Computed values

Crystal & Case & Theory & Remark & Reaction entropy ΔS$_r$ (298 K, 1 bar) [J/(mol K)] & Zero-point energy difference (products minus reactants) [kJ mol⁻¹] \\
\hline
homogeneous gas reaction SiHCl$_3$ + SiCl$_2$ → SiHCl$_2$SiCl$_3$ (bond insertion) & - & ωB97X-D3(BJ) & - & -163.3 & 5.1 \\
gas-phase reaction Hf(CH3O)3Cp + SiH(NH2)3 → HfH(CH3O)3 + Si(NH2)3(cyclo[CHCHCHCHCH]) & second reactant: a molecular model of a hydride on nitride; surface modeled: silicon nitride & ωB97X-D3(BJ) & - & 15.9 & -7.4 \\
the gas-phase silylation TaBr5 + SiHCl3 → Ta(SiCl3)Br4 + HBr & - & ωB97X-D3(BJ) & - & -18.7 & -6.7 \\
gas-phase reaction HfCp2Cl2 + SiF(OH)(OSiH3)2 → Hf(OSiF(OSiH3)2)CpCl2 + CpH & second reactant: a molecular model of a silanol beside a fluoride; surface modeled: silica & ωB97X-D3(BJ) & - & -5.2 & -4.0 \\
gas-phase ligand-exchange reaction WF$_6$ + Si$_2$H$_6$ → WHF$_5$ + SiH$_3$SiH$_2$F & - & ωB97X-D3(BJ) & - & 53.4 & 1.6 \\
gas-phase reaction HCl + SiH3OSiOSiH3 → SiHCl(OSiH3)2 & second reactant: a molecular model of a twofold Si, which is a silylene; surface modeled: silica & ωB97X-D3(BJ) & - & -141.6 & 12.6 \\
homogeneous gas reaction BCl$_3$ + SiH$_2$ → BCl$_2$SiH$_2$Cl (bond insertion) & - & ωB97X-D3(BJ) & - & -137.8 & 16.2 \\
the gas-phase ligand exchange Ru(C2H5)Cp(CO)2 + Al(CH3)2Cl → RuCpCl(CO)2 + Al(C2H5)(CH3)2 & - & ωB97X-D3(BJ) & - & 13.8 & -5.0 \\
gas-phase protolysis Ni(tmeda)Cl2 + CH3OH → Ni(tmeda)(CH3O)Cl + HCl & tmeda: tetramethylethylenediamine & ωB97X-D3(BJ) & - & -11.4 & -13.6 \\
gas-phase reaction RuO4 + SiF(OH)(OSiH3)2 → RuO3(OSiF(OSiH3)2)(OH) & second reactant: a molecular model of a silanol beside a fluoride; surface modeled: silica & ωB97X-D3(BJ) & a species has a lower, rearranged form & -181.3 & 7.7 \\
gas-phase ligand exchange Ni(CH2CHCH2)Cp + AlH3 → NiH(CH2CHCH2) + AlH2Cp & - & ωB97X-D3(BJ) & - & 41.1 & 3.0 \\
gas-phase ligand-exchange reaction HfF$_4$ + Al(CH$_3$)$_3$ → Hf(CH$_3$)F$_3$ + Al(CH$_3$)$_2$F & - & ωB97X-D3(BJ) & - & 22.7 & -0.3 \\
gas-phase protolysis Ir(acac)(CO)2 + N2H4 → Ir(NH2NH)(CO)2 + Hacac & Hacac: acetylacetone (enol), acac: acetylacetonate & ωB97X-D3(BJ) & - & 28.1 & -0.1 \\
gas-phase ligand-exchange reaction WF$_6$ + Al(CH$_3$)$_2$Cl → WClF$_5$ + Al(CH$_3$)$_2$F & - & ωB97X-D3(BJ) & - & 16.8 & -0.8 \\
the gas-phase oxygen transfer Ir(acac)(CO) + N2O → IrO(acac)(CO) + N2 & acac: acetylacetonate & ωB97X-D3(BJ) & - & 7.0 & -9.2 \\
gas-phase abstraction Ir(EtCp)(chd) + OH → Ir(cyclo[CH2CHCHCHCHCH])(EtCp) + H2O & chd: 1,3-cyclohexadiene & ωB97X-D3(BJ) & - & 22.7 & -4.8 \\
IrCl2 + HCl abstraction channel of the gas-phase H + IrCl3 reaction & - & ωB97X-D3(BJ) & - & 16.1 & 14.4 \\
vapor-phase SiH$_4$ addition to MoO$_2$Br$_2$ producing MoH(O)(SiH$_3$O)Br$_2$ & - & ωB97X-D3(BJ) & - & -130.3 & 9.2 \\
gas-phase addition reaction of WO2Cl2 with BH3 giving WH(O)(BH2O)Cl2 & - & ωB97X-D3(BJ) & - & -129.2 & 11.2 \\
homogeneous gas reaction SiH$_2$Cl$_2$ + SiH$_2$ → SiH$_2$ClSiH$_2$Cl (bond insertion) & - & ωB97X-D3(BJ) & - & -152.1 & 14.8 \\
gas-phase conversion of MoO$_2$F$_2$ to MoO$_2$FI via protonolysis by HI with release of HF & - & ωB97X-D3(BJ) & - & 3.5 & 6.2 \\
gas-phase ligand exchange Ni(EtCp)2 + AlH3 → NiH(EtCp) + AlH2(EtCp) & - & ωB97X-D3(BJ) & - & 48.5 & 3.7 \\
RhH(acac)(NH$_2$) formation from Rh(acac) and NH$_3$ via gas-phase oxidative addition & acac: acetylacetonate & ωB97X-D3(BJ) & a ground state's spin is unsure & -160.9 & 2.5 \\
formation of TaF$_4$ and CH$_3$F from TaF$_5$ and CH$_3$ via gas-phase abstraction & - & ωB97X-D3(BJ) & - & 17.8 & 17.8 \\
gas-phase ligand-exchange reaction TaBr$_5$ + SiH$_2$Cl$_2$ → TaHBr$_4$ + SiHBrCl$_2$ & - & ωB97X-D3(BJ) & - & 19.6 & 0.1 \\
Rh(CH2CHCH2)3 + (CH3)2NNH2 → Rh(CH3N(CH3)NH)(CH2CHCH2)2 + CH3CHCH2 (protonolysis, gas phase) & - & ωB97X-D3(BJ) & - & -2.6 & -2.5 \\
silyl-transfer reaction RhCl(CO)$_2$ + SiHCl$_3$ → Rh(SiCl$_3$)(CO)$_2$ + HCl in the gas phase & - & ωB97X-D3(BJ) & - & -25.1 & -7.2 \\
exchange of ligands between AlH(CH$_3$)$_2$(g) and SiH$_3$N(CH$_3$)$_2$(g) producing AlH(N(CH$_3$)$_2$)(CH$_3$)(g) and SiH$_3$CH$_3$(g) & - & ωB97X-D3(BJ) & - & -26.3 & 4.1 \\
gas-phase ligand-exchange reaction MoCl$_5$ + SiH(CH$_3$)$_3$ → MoHCl$_4$ + SiCl(CH$_3$)$_3$ & - & ωB97X-D3(BJ) & - & 12.5 & 0.0 \\
the gas-phase ligand exchange Al(CH3)2Cl + AlCl3 → Al(CH3)Cl2 + Al(CH3)Cl2 & - & ωB97X-D3(BJ) & - & 10.6 & 1.1 \\
metathesis reaction Ir(CH2CHCH2)(CO)3 + AlCl3 → IrCl(CO)3 + Al(CH2CHCH2)Cl2 in the gas phase & - & ωB97X-D3(BJ) & - & 33.6 & -3.6 \\
formation of WCl$_5$ and SiH$_3$Cl from WCl$_6$ and SiH$_3$ via gas-phase abstraction & - & ωB97X-D3(BJ) & - & 25.0 & 9.2 \\